Simulation summary

orthorhombic CuNiZn$_{2}$ (space group Pmmm) (under -2.4% of biaxial strain in the (010) plane ({001} on the underlying tetragonal axes)) was studied in r2SCAN, where its DOS within ~0.4 eV of E$_{F}$ equals 0.362 states/eV per atom. Within PBEsol, the (001) face of orthorhombic NbPS (space group Immm) (5.9 Å film) is found to have a work function φ of 5.03 eV. When MgTe (P63mc) is measured, the band gap is 3.49 eV (β, wurtzite, direct). wurtzite MgTe (space group P63mc) was studied in HSE06@PBE, where its calculated max. energy gap near E$_{F}$ equals 3.187 eV and its calculated energy gap between occupied and unoccupied states equals 3.187 eV. Within PBEsol, the (100) face of tetragonal CaO$_{6}$SrTi$_{2}$ (space group I$\bar{4}$2m) (5.4 Å film) is found to have a conduction band minimum below the vacuum level of 2.39 eV. The (010) face of orthorhombic O$_{3}$PdSr$_{2}$ (space group Immm) (7.9 Å film) was studied in PBEsol, where its conduction band minimum below the vacuum level equals 3.32 eV. Within LDA, bromine on the tellurium site (site 2 of 3) in trigonal Ga$_{4}$SeTe$_{3}$ (space group P3m1) (1 in 12) is found to have a calculated energy gap between occupied and unoccupied states of 0.000 eV. Within PBE0@PBE, the (10$\bar{1}$0) face of Fe2P-type BaCl$_{2}$ (20.7 Å film) is found to have a conduction band minimum below the vacuum level of 1.50 eV. The (110) face of zinc-blende HgTe (9.4 Å film) was studied in PET-OMat-S+D3(BJ) (machine-learned potential), where its surface energy σ equals 0.25 J/m².